Simulation summary

Task: estimate the detailed balance with unit sticking on rev-vdW-DF2 result for Hacac adsorbed on Al/Ru-terminated RuAl(110) (Hacac: acetylacetone (enol)) (remark: this method missed its lab check on binding energies).
Answer: log10(kd/s⁻¹) for desorption at 200 °C 1.0, log10(kd/s⁻¹) for desorption at 300 °C 4.2 and log10(kd/s⁻¹) for desorption at 400 °C 6.4

Task: estimate the rev-vdW-DF2 result for Rh(C2H4)(acac)* → Rh(C2H4)* + acac* on Rh(100) (acac: acetylacetonate) (remark: this method puts whole depositions too far uphill).
Answer: ΔEr (each adsorbed species calculated separately) 0.17 eV

Task: estimate the HSE06 result for Sc on Ga's site next to interstitial N in wurtzite GaN (P63mc) (charge +2, spin 1/2, about Cs symmetry, nucleus: Ga with 4 N at 1.89 to 2.04 Å, 2.04 Å from the atom with the most spin, mean of 2 alike) (remark: the isotropic part lacks core polarization).
Answer: smallest-magnitude principal value of the ⁶⁹Ga hyperfine tensor 4.85 MHz, ⁶⁹Ga A-tensor eigenvalue of intermediate magnitude 5.76 MHz and ⁶⁹Ga A-tensor eigenvalue of largest magnitude 68.4 MHz

Q: What does PBEsol give for diffusion of interstitial sulfur in wurtzite BeO (P63mc) (path: the lowest for long-range travel, charge -2) (remark: not checked against measurements)?
A: The migration barrier Em is 3.34 eV, the ΔVm (> 0 if the migration barrier rises under compression) is 2.9 Å³, the slope of migration energy vs. tensile biaxial strain in the (001) plane is -217 meV/%, the (∂Em/∂ε)_min over orientations, uniaxial stress along [100], tension positive is -204 meV/% and the max. dE_m/dε over orientations (uniaxial stress ∥ [100], tensile ε > 0) is 70 meV/%.

Task: estimate the rev-vdW-DF2//r2SCAN+rVV10 result for SiH3(NMe2) adsorbed on fluorinated bixbyite Y2O3(111), with 9.3 F per nm² (coverage 0.52 per nm², intact) (remark: not checked against measurements; one of several forms of this termination).
Answer: ΔE_ads (negative means binding) -0.81 eV

Task: estimate the HISS result for Al_In with added F near the a-HfO2/a-In2O3 interface (6.7 Å into the amorphous In2O3 from interface 1) (remark: one site in one model; includes a wider rearrangement of the stack; not checked against measurements).
Answer: fluorine binding energy (positive when bound, relative to the free atom) for a charge-conserving reaction at q = 0 2.30 eV, binding energy of F relative to a free F atom (positive if bound), Fermi level at the VBM of amorphous In2O3 6.74 eV, fluorine binding energy (positive when bound, relative to the free atom) for a midgap Fermi level in amorphous In2O3 3.78 eV and detachment energy of fluorine as a free atom when the Fermi level lies at the conduction band edge of amorphous In2O3 3.58 eV

Q: What does r2SCAN give for Hf on La's site next to N on O's site in hexagonal La2O3 (P-3m1) (charge 0, at a 4-fold site of O, C3v symmetry, local vibrational mode: the 2nd highest of 3, mainly a stretch of Hf-N) (remark: its lab check passed, but had no case like this)?
A: The harmonic vibrational frequency is 591 1/cm and the ν̃_harm (¹⁴N → ¹⁵N at the defect's N) is 588 1/cm.

Q: What does harmonic transition-state theory on rev-vdW-DF2 give for the reaction SiH3N(CH3)2* → N(CH3)2* + SiH3* on Si-terminated TaSi2(10-12) precovered with 6.5 I per nm² (1.53 nm² cell) (remark: this method missed its lab check on clean surfaces' barriers; the surface itself rearranges; the layer rearranges into a higher form than its reference, and a lower one may exist; the search may have missed a lower arrangement of the layer; may be too fast, as any rise to the separated fragments isn't counted)?
A: The log10 of the unblocked reaction probability per gas-surface encounter at 300 °C (no blocking by the layer) is -28.4.

Q: What does rev-vdW-DF2 give for the reaction Ir(MeCp)(chd)* → Ir(MeCp)* + chd* on Ir(111) precovered with 1.2 (MeCp) per nm² (1.61 nm² cell, chd: 1,3-cyclohexadiene) (remark: this method missed its lab check on clean surfaces' barriers; the path may rise further; only an estimate, as no saddle converged)?
A: The activation energy from the adsorbed reactant is 0.99 eV.

Q: What does binary-encounter-Bethe (BEB) theory on Hartree-Fock orbitals with an ωB97M-V threshold give for gaseous TeH(OtBu) (name: (tert-butoxo)hydridotellurium) (remark: not checked against measurements)?
A: The total ionization cross section at an incident electron energy of 10 eV is 0.534 Å², the total ionization cross section at an incident electron energy of 12 eV is 1.19 Å², the total ionization cross section at an incident electron energy of 15 eV is 2.76 Å², the total ionization cross section at an incident electron energy of 20 eV is 6.42 Å², the total ionization cross section at an incident electron energy of 30 eV is 11.8 Å² and the total ionization cross section at an incident electron energy of 50 eV is 16.1 Å².

Task: estimate the optB88-vdW//rev-vdW-DF2 result for Ni(CH3C(O)CHC(CH2)O) adsorbed on Al-terminated NiAl(100) (remark: the same calculation in rev-vdW-DF2 missed its lab check).
Answer: formation energy relative to Ni(s), CH4(g), H2O(g) and H2(g) 1.28 eV

Q: What does r2SCAN give for V_O with added F near the a-HfO2/a-InGa3Zn2O8 interface (0.7 Å into the amorphous InGa3Zn2O8 from interface 2) (remark: one site in one model; a lower structure may be missing; not checked against measurements)?
A: The fluorine binding energy with respect to interstitial F 5.4 Å into amorphous InGa3Zn2O8 (positive = bound), Fermi level at the valence-band maximum of amorphous InGa3Zn2O8 is 1.78 eV.

Task: estimate the r2SCAN on r2SCAN+rVV10 geometries result for a C atom (in C4H12NO3Si; bonded to 3 H and O) of the adsorbed product of the step O-SiMe2(NMe2)* + O3 → O-SiMe(NMe2)(OOOMe)* (earlier: SiMe2(NMe2)2 binds at O-H and loses NMe2 as HNMe2) on α-cristobalite SiO2(101) surface with 4.9 single silanol groups per nm² (coverage 0.61 per nm²) (remark: the product may have lower forms).
Answer: net Bader charge of the carbon atom in the ground state 0.42 e, atoms-in-molecules (AIM) charge on C with the core vacancy present and its charge counted -0.64 e and ΔN_Bader of the adsorbate (core-hole state minus ground state, overestimates charge transfer) 0.05

Q: What does r2SCAN ΔSCF on r2SCAN+rVV10 geometries give for a C atom (bonded to 2 H, C and Ga; one of 2 alike) of intact adsorbed GaEt3 on bare AlN(10-10) (coverage 1.08 per nm²) (remark: its lab check passed, but had no case like this; at best metastable, as a reacted form is lower)?
A: The C 1s binding energy (referenced to the vacuum level of the adsorbate-free surface, calibrated to one measured line) is 288.84 eV.

Task: estimate the one-shot HSE06 on r2SCAN+rVV10 orbitals and geometries result for a (001)-cut slab of alpha-PbO2-type GeO2 (Pbcn) with 6 cationic layers and vacuum on both sides (indexed on a 4.3 × 5.3 × 4.8 Å cell, 2×1 cell, with 5 H2O taken up on each face per 46 Å² cell) (remark: not checked against measurements; some molecules are loosely bound and turn easily; sensitive to the arrangement of H; the k-mesh can miss a band edge).
Answer: electron affinity from the bulk CBM, averaged over both surfaces 4.23 eV

Task: estimate the harmonic transition-state theory on r2SCAN+rVV10//rev-vdW-DF2 result for CH3CH2OH* + O* → CH3CH2O* + OH* on Mo(110) predosed to 10.7 O per nm² (1.12 nm² cell) (remark: the same calculation in rev-vdW-DF2 missed its lab check on clean surfaces' barriers; the layer has a lower arrangement that the search missed; the layer rearranges into a higher form than its reference, and a lower one may exist).
Answer: log10 of the forward rate constant in s⁻¹ at 200 °C, per site at unit coverages 6.3, log10 of the forward rate constant in s⁻¹ at 300 °C, per site at unit coverages 7.4, log10 of the forward rate constant in s⁻¹ at 400 °C, per site at unit coverages 8.1 and 300 °C reverse rate constant per site at unit coverages, log10(k/s⁻¹) 1.5

Task: estimate the r2SCAN with a full core hole result for an O atom (of a hydroxyl; neighbours Ga at 1.86 Å (which has 4 O), Ga at 1.88 Å (5 O); H at 0.994 Å; 0.99 Å from the defect) at interstitial H (charge +1; as a hydroxyl; nearest metals Ga at 2.5 Å, Ga at 2.6 Å, Ga at 2.8 Å, Ga at 2.9 Å and In at 3.1 Å) in amorphous In-Ga oxide (In:Ga = 1:2) (1 eV broadening, energy scale calibrated to ZnO's measured peak) (remark: such values missed their lab check; a learned potential made the glass; includes a lasting rearrangement of the glass).
Answer: O K-edge absorption threshold (taken at a cross-section of 0.25 Mb) 534.34 eV, normalized first moment of the O K-edge XAS spectrum over 528–548 eV 539.97 eV, photon energy of the 1st of 3 absorption maxima at the oxygen K edge 536.0 eV, energy of the 2nd of 3 maxima in the oxygen K-edge X-ray absorption spectrum 538.8 eV and O K-edge photoabsorption peak location (no. 3 of 3) 541.5 eV

Q: What does harmonic transition-state theory on optB88-vdW//rev-vdW-DF2 give for the surface reaction MoO2Br2_ad → MoOBr2_ad + O_ad on Si-terminated Mo3Si(110) in the presence of 7.4 coadsorbed Cl per nm² (1.35 nm² cell) (remark: the same calculation in rev-vdW-DF2 missed its lab check on clean surfaces' barriers; the saddle has no imaginary mode on a rigid slab; the layer rearranges into a higher form than its reference, and a lower one may exist; may be too fast, as any rise to the separated fragments isn't counted)?
A: The log10 of the unblocked reaction probability per gas-surface encounter at 300 °C (no blocking by the layer) is -1.6.

Task: estimate the r2SCAN result for an ordered alloy with Bi on 1 of 8 P sites in InP (F-43m) (neutral In8P7Bi cell of symmetry F-43m, in shear on (111) along [11-2], other stresses relaxed).
Answer: ΔV/V0 at shear strain γ = 1.4% 0.0 %, ΔV/V0 at shear strain γ = 3.5% 0.0 %, ΔV/V0 at shear strain γ = 7% -0.1 %, ΔV/V0 at shear strain γ = 10.5% -0.3 %, ΔV/V0 at shear strain γ = 14% -0.6 % and ΔV/V0 at shear strain γ = 17.5% -1.0 %

Q: What does PBE0-D3(BJ) on r2SCAN+rVV10 geometries give for the reaction Ti-O + H2 → Ti-H + H-O of one molecule with one Ti-O bond in SrTiO3 with an amorphous structure (at one 1.98 Å bond picked for a low transition state, with the attacked Ti bonded to 5 O, and the leaving O to 3 Ti and 1 Sr at angles of 96°, 107° and 156° to the bond) (remark: a learned potential made the glass; reducing the cations instead may be far more favourable; the attacked bond doesn't fully break)?
A: The calculated HOMO–LUMO gap of the transition-state cell at Γ is 5.62 eV and the calculated Γ–Γ gap of the periodic cell in the product configuration is 5.44 eV.

Task: estimate the rev-vdW-DF2 result for the band of the antisymmetric C-H stretch of CH3 bonded to N (the lower in wavenumber of 2 such; 2 modes per cell) at the reacting site before the step N-Hf(NH2)(NEtMe)2* + NH3 → N-Hf(NH2)2(NEtMe)* + HNEtMe (earlier: Hf(NEtMe)4 binds at N-H and loses NEtMe as HNEtMe, then NH3 replaces the grafted group's NEtMe with NH2, releasing HNEtMe) on β-Si3N4(0001) covered with NH2 (6.0 nm⁻²) and NH (6.0 nm⁻²) (1.5 nm² cell) (remark: not checked against measurements).
Answer: per-cell infrared absorption intensity for light polarized normal to the surface 52 km/mol

Q: What does r2SCAN on r2SCAN+rVV10 geometries give for a P atom (in Cl2P; bonded to 2 Cl, and to Ge of the surface) of reacted PCl3 (split into Cl2P (on Ge) and Cl (on Ge)) on bare Ge(100), with buckled dimers (p(2×2)) (coverage 0.78 per nm²) (remark: other products may be lower)?
A: The net Bader charge of the phosphorus atom in the ground state is 0.87 e.

Task: estimate the r2SCAN result for Cu (fcc) sigma-9 (114)[1-10] symmetric tilt boundary containing Pd (substituting for Cu 1.0 Å from the boundary plane, one solute atom per 1.08 nm²) (remark: this method missed its lab check).
Answer: dopant or impurity segregation energy, bulk Cu substitutional site as zero (negative if trapped) -0.02 eV

Task: estimate the rev-vdW-DF2 result for Ru(CH2CHCHCH2)(PhEt) adsorbed on Ru(0001) precovered with 7.5 CO per nm² (1.59 nm² cell, PhEt: ethylbenzene) (remark: this method missed its lab check on clean surfaces; an adsorbate's ring lies on the surface, and has nearly left its metal; an adsorbed state may be short-lived; a bond is so stretched that an adsorbate may be little more than its pieces).
Answer: shift in adsorption energy vs. the clean surface (positive if weaker) 1.36 eV

Q: What does r2SCAN with semicore states give for a Ga atom (bonded to 4 O at 1.82 to 1.92 Å) (the 3rd highest in coupling of 3 such) in amorphous oxide of Ga and Zn in the atomic ratio 5:1 (defect-free, quenched sample 6) (remark: such values missed their lab check; a learned potential made the glass)?
A: The ⁷¹Ga quadrupolar coupling constant C_Q is -24.3 MHz.

Task: estimate the r2SCAN result for an H atom (neighbours Ga at 1.55 Å (which has 3 O); nearest O at 2.48 and 2.64 Å) at an O vacancy with one H 3.8 Å away (charge -1; as H on metal; the missing O was bonded to 3 Ga; the metals nearest to the vacant site are Ga at 1.4 Å, In at 2.1 Å, Zn at 2.4 Å, Ga at 3.3 Å and Ga at 3.4 Å) in a-InGaZnO (In:Ga:Zn = 1:3:2) (remark: such values missed their lab check, which had only other elements; a learned potential made the glass; metals trap two of the electrons, and in HSE06 such forms are almost never as stable as charge +1).
Answer: ²H quadrupole coupling constant C_Q 0.074 MHz and quadrupole asymmetry parameter η 0.08

Task: estimate the HSE06 ΔSCF on r2SCAN+rVV10 geometries result for a C atom (in C6H18N3Sn; bonded to 3 H and N; one of 6 alike) of the adsorbed product of the step O-H* + Sn(NMe2)4 → O-Sn(NMe2)3* + HNMe2 on hydroxylated hexagonal (wurtzite) ZnO(10-10) with terminal OH at 3.0, bridging OH at 3.0 and H2O at 3.0 per nm² (coverage 0.75 per nm²) (remark: not checked against measurements; the product may have lower forms).
Answer: C 1s core-electron binding energy shift (ΔCEBE) relative to C attached to 3 H and one N in gaseous Sn(N(CH3)2)4 -0.67 eV

Task: estimate the PBE0-D3(BJ)//ωB97X-D3(BJ) result for the gas-phase abstraction Cu(P(CH3)3)(acac) + H → Cu(P(CH2)(CH3)2)(acac) + H2 (acac: acetylacetonate) (remark: the same calculation in ωB97M-V missed its lab check on transition metals' reaction enthalpies).
Answer: reaction enthalpy ΔHr (298 K) -16.6 kJ/mol

Task: estimate the r2SCAN result for one carbon atom captured by a single vacancy in Ag (Fm-3m) (C next to 6 Ag, including the vacancy's formation, C taken from diamond) (remark: not checked against measurements; a site further from the vacancy may bind it more).
Answer: E_sol (no ZPE) 4.86 eV

Q: What does LAK on r2SCAN geometries give for a Zn atom (bonded to 4 O; 3.87 Å from the defect) at interstitial H (charge -1; as H on metal; nearest metals In at 1.8 Å, In at 2.0 Å, Zn at 2.4 Å, Zn at 2.7 Å and In at 3.2 Å) in a-InGaZnO (In:Ga:Zn = 2:1:2) (remark: such values missed their lab check; a learned potential made the glass; usually not the lowest form at this charge)?
A: The QCC C_Q for Zn-67 is -21.2 MHz.

Task: estimate the r2SCAN result for an O atom (bonded to 2 Ga and 1 Zn; 2.91 Å from the defect) at an O vacancy holding one H (charge -1; as H on metal; the missing O was bonded to 1 In and 2 Zn; nearest metals Zn at 1.7 Å, Zn at 1.9 Å, In at 2.3 Å, Ga at 3.3 Å and Ga at 3.7 Å) in a-InGaZnO (In:Ga:Zn = 1:2:1) (remark: not checked against measurements; a learned potential made the glass; metals trap two of the electrons, and in HSE06 such forms are almost never as stable as charge +1; without the cell's charged background, about 0.2 eV higher per unit of positive charge; with the core hole its sign may differ).
Answer: O 1s binding energy shift without final-state effects, relative to the O average in the defect-free film 0.90 eV and initial-state O 1s core-level binding energy shift relative to the same atom in the defect-free structure 0.17 eV

Q: What does r2SCAN-D4//ωB97X-D3(BJ) give for the reactant complex of the gas-phase protolysis Ru(Me-amd)2(CO)2 + CH3CH(CH3)OH → Ru(CH3CH(CH3)O)(Me-amd)(CO)2 + HMe-amd (singlet; HMe-amd: N,N'-dimethylacetamidine, Me-amd: N,N'-dimethylacetamidinate) (remark: not checked against measurements)?
A: The enthalpy at 298 K with respect to the infinitely separated reactants is -32.3 kJ/mol.